{"formula": "ordered InSe0.75S0.25", "sg": "P3m1", "case": "(0001) in-plane biaxial strain of -2.4%", "xc": "PBE0@PBE", "theoretical VBM–CBM gap [eV]": 2.15}